Simulation summary

K2BaMgPt [P4/nmm] | DFT (r2SCAN) | fraction of incident solar radiation absorbed by a flat surface: 43 % | plasmonic FOM (−Re ε/Im ε) at 633 nm: 0.88 | R(633 nm): 54 % | visible light transmittance of a film 10 nm thick: 69 % | absolute reflectance anisotropy between polarizations at 633 nm: 12 points | ⟨ε2^inter⟩ (λ = 800–2500 nm): 15.6
MoAlB MAB phase [Cmcm, #63] | DFT (r2SCAN) | fraction of incident solar radiation absorbed by a flat surface: 53 % | plasmonic FOM (−Re ε/Im ε) at 532 nm: 0.00 | R(532 nm): 46 % | visible light transmittance of a film 10 nm thick: 24 %